LAK on r2SCAN geometries run on amorphous InGaZnO4 (cooled at 3 K/ps), O atom (bonded to 2 In and 2 Zn; 3.03 Å from the defect) at interstitial H (charge +1; as a hydroxyl; nearest metals Zn at 2.6 Å, Ga at 2.6 Å, Zn at 2.7 Å, In at 2.8 Å and In at 3.2 Å) (remark: such values missed their lab check; a learned potential made the glass; includes a lasting rearrangement of the glass) finished: ¹⁷O QCC (C_Q) = 1.69 MHz